Computed values

| compound | symmetry | theory | result |
|---|---|---|---|
| BaPt₄CuSn₂ | No. 166 | r2SCAN meta-GGA | volume 21 Å^3/atom |
| RbSrVBr₆ | No. 163 | r²SCAN+U+rVV10 shifted to the HSE06 gap | static index of refraction (electronic only) 1.76; ε_∞ 3.08; refractive index at 589 nm 1.80; long-wavelength refractive-index anisotropy 0.019; birefringence at 589 nm 0.018; Abbe value 18 |
| CsLaCdSe₃ | No. 63 | r²SCAN+rVV10 | normalized first moment of the occupied Cd 4d projected density of states about the VBM -7.84 eV; 4p orbital population per Se atom (occupied states) 4.9; normalized first moment of the occupied Se 4p projected density of states about the VBM -1.27 eV |
| Rb₄Au₂BiP | No. 38 | r²SCAN+rVV10 | electron m* (∥ a) 0.29 mₑ; electron effective mass along the b axis 0.56 mₑ; electron effective mass along c 0.81 mₑ |